Calculated properties

monoclinic ScBaKSi$_2$O$_7$ (P2$_1$/m) by r2SCAN => volumetric mass density 3.88 g/cm³, formation energy with respect to competing phases -25 meV atom⁻¹, E$_{coh}$ 6.24 eV per atom
orthorhombic NiGd$_2$BaO$_5$ (Immm), V$_{O}^{0}$ by r²SCAN+U => total magnetic moment change ΔM upon vacancy formation 0.00 μB
rhombohedral AuOF (R-3) by r²SCAN+D4 => magnetization M 0.00 μ_B/atom
hexagonal InPtMg (P-62m) by r2SCAN => theoretical energy gap 0.00 eV
tetragonal SnCs$_2$F$_4$ (110) surface (I4mm) by r²SCAN+rVV10 (remark: may be polar) => γ$_{surf}$ 0.58 J/m2
rhombohedral lead orthophosphate by r2SCAN => r2SCAN electronic dielectric constant 4.30
tetragonal Pd$_8$P (113) surface (P4/nmm) by r2SCAN => γ$_{surf}$ 1.54 J/m2
trigonal strontium magnesium niobate (Sr$_3$MgNb$_2$O$_9$) (P-3c1), ion: O, by: vacancy, directions: 1 by a learned potential (on structures that it relaxed and DFT didn't) => oxygen vacancy migration energy E$_m$ (machine-learning interatomic potential) 0.48 eV
A15 Nb3Ga (Pm-3n) by r2SCAN => formation enthalpy -0.24 eV per atom
hexagonal Mo$_2$Y$_3$Si$_3$ (P6$_3$/mcm) by r2SCAN => atomic volume 19.2 Å3/atom
cubic CuReZr$_2$ (110) surface (Fm-3m) by r²SCAN+rVV10 => workfunction 4.09 eV
hexagonal Sr$_3$BO$_3$As (P6$_3$/mmc) by r2SCAN => volumetric mass density 4.19 g/cm³, formation energy with respect to competing phases -52 meV atom⁻¹, E$_{coh}$ 5.47 eV per atom
monoclinic TiSi$_2$O$_6$ (C2/c) by HSE06 => theoretical minimum direct band gap 5.26 eV
tetragonal ZnAc$_2$BaO$_5$ (I4/mcm) by r2SCAN => atomic volume 16.5 Å3/atom
GaAs doped with Ge to 2×10¹³ cm⁻³ at a strain of +0.48% by effective-mass theory with HSE06 parameters and dopant level => binding energy 27.1 meV, ⟨r²⟩^(1/2) 3.55 nm
Zr2Bi (I4/mmm), (001) surface by r²SCAN+rVV10 => workfunction 4.34 eV
Al$_3$Sc (L12, Sc richness 0.3) by PBE => Φ$_{avg}$ 4.23 eV, average surface stress 1.62 N/m
tetragonal AlGaCdTe$_4$ (I-4) by r²SCAN+rVV10 => magnetization M 0.00 μ_B/atom
rhombohedral strontium hexafluorozirconate (SrZrF$_6$) (R-3m) by r2SCAN => magnetization M 0.00 μ_B/atom
CsCl-type ZnZr by r²SCAN+rVV10 => volumetric mass density 7.16 g/cm³, formation energy with respect to competing phases -29 meV atom⁻¹, E$_{coh}$ 4.16 eV per atom, Fermi-level density of states 0.15 per eV per atom
4H-SiC crystal grown in hydrogen (10^−1 bar, 2050 °C, anion share 1) with Al incorporated at 10^17.65 cm⁻³ and then heat-treated at 2050 °C by VASP (PBEsol with hybrid band edges) (remark: hydrogen from H2 or its compound with the anion, whichever gives it the lower chemical potential) => log10 of the free hole concentration p in cm⁻³ 15.64, compensating charge density (log10 of the value in cm⁻³) 14.5, dopant supersaturation -1.77 eV
tetragonal Ga$_2$Ru$_2$LaB (P4/mmm) by r²SCAN+rVV10 => atomic volume 16.4 Å3/atom
rhombohedral VTa (R-3m) by r²SCAN+rVV10 => atomic volume 15.7 Å3/atom
orthorhombic SnAg$_2$Cs$_2$S$_4$ (Pccm) by r2SCAN => theoretical minimum direct band gap 1.67 eV
TbBS3 (Pna21) by r2SCAN => shear elastic modulus 31 GPa, modulus of elasticity 80 GPa
20 µm 4H-BP drift layer doped at 3.7×10¹⁵ cm⁻³ by VASP (PBE) (remark: an upper limit) => log10 of the tunneling current density at breakdown -20 A/cm²
orthorhombic V$_2$Nb$_3$GeSi$_2$ (Cmcm) by r2SCAN (remark: the magnetic order is undecided) => magnetization M 0.00 μ_B/atom
orthorhombic Sn$_2$AuCs (Cmcm) by r2SCAN => magnetization M 0.00 μ_B/atom
antiperovskite AlLa$_3$C, compare: mixture by BEEF-vdW against the same mixture => BEEF-vdW energy relative to the mixture of competing phases 41 meV atom⁻¹
NiGaSi (F-43m), (111) surface, no spin by r2SCAN => γ$_{surf}$ 1.38 J/m2
hexagonal PbPtLa (P-62m) by r²SCAN+rVV10 => atomic volume 24.6 Å3/atom
Si: silicon with 1 B and 1 H added, and 3 Si removed, structure 83932b by our DFT code (PBEsol) => E − E$_{initial}$ -1.54 eV